First-principles data

1. TiO2 [Fd-3m], -2.25% biaxial strain in the (110) plane, other dimensions held: GFN1-xTB (tight binding) (remark: doubtful) harmonic mean of the directional hole effective masses 2.195 m₀ [observed: unstrained TiO2 (anatase, I41/amd): hole mass = 0.8 m_e (298 K)]
2. orthorhombic CoNiF4 [Cmmm]: DFT (PBEsol) maximum atom-resolved spin moment 2.547 Bohr magnetons